{"formula": "wurtzite GaN", "sg": "P63mc", "case": "Mg on Ga's site next to Zn on Ga's site, charge -1, spin 1/2, about C1 symmetry, nucleus: Ga with 4 N at 1.93 to 1.95 Å, 3.64 Å from the atom with the most spin", "xc": "HSE06", "remark": "the isotropic part lacks core polarization", "gallium-69 hyperfine parameter along the principal axis of weakest coupling [MHz]": -20.8, "⁶⁹Ga principal hyperfine coupling constant (second largest in magnitude) [MHz]": -21.7, "principal value of A(⁶⁹Ga) with the greatest magnitude [MHz]": -22.4}
{"formula": "β-Ga2O3", "sg": "C2/m", "case": "Cd on Ga's site, charge +1, spin 1, on the Ga site with 6 O at a mean 2.00 Å, about Cs symmetry, nucleus: Ga with 6 O at 1.93 to 2.04 Å, 2.01 Å from the atom with the most spin, mean of 2 alike", "xc": "HSE06", "remark": "the isotropic part lacks core polarization", "gallium-69 hyperfine parameter along the principal axis of weakest coupling [MHz]": -26.5, "⁶⁹Ga principal hyperfine coupling constant (second largest in magnitude) [MHz]": -27.0, "principal value of A(⁶⁹Ga) with the greatest magnitude [MHz]": -27.0}